Simulation summary

At the PBE0-D3(BJ)//ωB97X-D3(BJ) level, the gas-phase ion-pair formation e⁻ + Co(CO)(NO)(PH3) → Co(CO)(NO)⁻ + PH3⁺ + e⁻ (remark: not checked against measurements) shows an Eth (thermochemical, 0 K) of 9.38 eV.
According to PW6B95-D3(BJ)//ωB97X-D3(BJ), the gas-phase ligand exchange SiF4 + AlCl3 → SiClF3 + AlCl2F (remark: not checked against measurements) has a ΔH_rxn at 298 K of 31.0 kJ/mol.
At the PBEsol on rescaled r2SCAN geometries level, a free-standing 0.94 nm diameter [111] nanowire of Mo (Im-3m) (12 atoms per repeat) (remark: functionals differ widely on its moments) shows a largest local magnetic moment on any atom of 0.00 μB.
According to DFT (r2SCAN), an extra Li atom in porous organosilicate glass (SiCOH) with two methyl groups to three Si (charge q = 0, average of all cells) (remark: not checked against measurements; the glass is a bond-switching model) has an overall barrier to travel 10 Å from the most stable position of 0.44 eV.
At the ωB97X-D3(BJ) level, gaseous Ru(chd)⁻ (doublet, anion of: (1,3-cyclohexadiene)ruthenium) shows a Hirshfeld atomic charge of Ru of -0.31 e, a Hirshfeld charge on the 1,3-cyclohexadiene ligand of -0.69 e, a Hirshfeld spin on Ru of 0.92 and a Hirshfeld spin population on the 1,3-cyclohexadiene ligand of 0.08.
At the rev-vdW-DF2 level, the reaction Mo(CO)6* → Mo(CO)5* + CO* on Si-terminated hexagonal MoSi2(10-11) (remark: this method missed its lab check) shows an activation energy from the adsorbed reactant of 0.90 eV and a saddle-point energy with respect to the gaseous reactant of 0.50 eV.
At the optB88-vdW//r2SCAN+rVV10 level, the reaction Mo(CO)6 → Mo(CO)5* + CO on a-Si3N4 with 4.3 NH2/nm² and 4.3 NH/nm² (1.16 nm² supercell) (remark: r2SCAN+rVV10 missed its lab check on barriers; its edge-sharing tetrahedra may be unusually reactive; one patch of a glass that a learned potential made; the slab has a lower form) shows an ETS − EIS, with the adsorbed state as initial state (IS) of 1.05 eV and a transition-state energy relative to the separated reactants of 0.43 eV.
According to PBE0-D3(BJ)//ωB97X-D3(BJ), the gas-phase dissociation HfCl3(OiPr) → HfCl2(OiPr) + Cl (remark: not checked against measurements) has a D_0 of 5.25 eV.
According to PBE0-D3(BJ), the gas-phase reaction ReCl4 → ReCl3 + Cl (remark: a ground state's spin is unsure) has a d(Re-Cl) to the leaving ligand in the reactant of 2.229 Å, a Σ(Wiberg-Mayer bond orders) to the leaving ligand of 0.96, a relaxed force constant of the bond that breaks of 265 N/m, a Bader charge of the leaving ligand in the reactant of -0.44 e and an electronic bond dissociation energy without fragment relaxation of 363 kJ/mol.
According to RPBE//rev-vdW-DF2, CH3CH2CH2CH* on Ni(111) (remark: the same calculation in rev-vdW-DF2 missed its lab check) has a reaction energy of formation from gaseous CH4 and gaseous H2 of 3.82 eV.
At the r2SCAN on r2SCAN+rVV10 geometries level, 2H-WS2 (P63/mmc) with Ta on 3.12% of the W sites (5.7×10²⁰ cm⁻³) (bulk layered crystal, periodic array of neutral dopants, at the undoped r2SCAN+rVV10 lattice, no spin-orbit coupling) (remark: not checked against measurements) shows a Fermi energy measured down from the top of the valence band in the dopant-free host with as many holes and a uniform neutralizing background of 0.356 eV.
According to PBE0-D3(BJ)//ωB97X-D3(BJ), the gas-phase dissociative ionization e⁻ + GeH2(C2H4) → GeH2⁺ (as loosely held pieces) + C2H4 + 2 e⁻ (remark: not checked against measurements) has an Eth (thermochemical, 0 K) of 9.72 eV.